DFT results

r2SCAN meta-GGA gives MgHg5S2Te4 in P3m1, no. 156 a unit cell dimension a of 4.488 Å, a lattice parameter c of 21.95 Å, a calculated density of 6.949 g/cm^3 and an average nearest-neighbor distance ⟨dNN⟩ of 2.709 Å. HSE06+D3(BJ) predicts that Mg2V2IBr7 in Cm, no. 8 (remark: not the ground state) has a highest spin magnetic moment among all atomic sites of 2.707 Bohr magnetons. PET-OMat-S (machine-learned potential) predicts that SrMgPdSi2 in I-4m2, no. 119 has a lowest optical phonon frequency at Γ (imaginary shown as negative) of 105.8 cm⁻¹. MS-B86bl gives MgPbCdO2ICl in Cm a volume per atom of 24.8 A^3/atom. r2SCAN meta-GGA gives Hf2CoN in Cmcm, no. 63 a volume per atom of 13.8 A^3/atom. HSE06 hybrid DFT predicts that MgNbCo2 in P4/mmm, no. 123 (lattice fixed to that of MgNbPt2) has a calculated E_gap of 0.00 eV. SCAN+rVV10 gives TeO2 in P4_2/mbc, no. 135 an enthalpy of formation of -1.13 eV/atom. Measurements on TeO2 (P41212) find a formation enthalpy of -77.69 kcal/mol (298 K). r2SCAN meta-GGA gives Pd3IrGeSi3 in R3, no. 146 a calculated density of 9.757 g/cm^3, an average nearest-neighbor distance ⟨dNN⟩ of 2.506 Å, a unit cell dimension a of 6.857 Å, a lattice parameter c of 8.381 Å and a mean bond length between the Pd site and its 13 nearest neighbours of 2.789 Å.